- an antiparallel bilayer of GaSe-type AlS on PtS2 in AbC BaaB stacking, sites lettered from the bottom, anions in capitals, strained to a common lattice: r2SCAN+rVV10 (remark: not checked against measurements) energy relative to AbC AccA stacking 1.38 meV per unit cell, interlayer distance between facing atomic planes 3.149 Å, potential step (top vacuum minus bottom vacuum) 141.3 mV, interlayer shear mode of rigid layers 18.5 cm-1, wavenumber of the rigid-layer breathing mode 33.9 cm-1, areal density of electrons transferred from the bottom to the top layer -3.59 ×10¹² cm⁻²
- amorphous phase of In-Ga-Zn-O with 4:1:1 cation stoichiometry, O atom (of a hydroxyl; neighbours In at 2.21 Å (which has 6 O), In at 2.25 Å (6 O), In at 2.30 Å (6 O); H at 1.018 Å; 1.02 Å from the defect) at interstitial H (charge +1; as a hydroxyl; nearest metals In at 2.5 Å, In at 2.6 Å, In at 2.6 Å, In at 2.7 Å and Ga at 2.8 Å): r²SCAN (remark: such values missed their lab check; a learned potential made the glass) ¹⁷O NMR quadrupolar coupling parameter C_Q -3.57 MHz, quadrupolar asymmetry parameter η_Q 0.70